Simulation summary

Formula; Symmetry; System; Method; Median mean free path of heat-carrying phonons [nm]; Median v_g of heat-carrying phonons [km/s]; Thermal-conductivity-weighted median phonon lifetime [ps]
Ba3Sr3Bi2N2; P6_3/mmc; 300 K; r²SCAN+rVV10; 4.1; 1.7; 3.8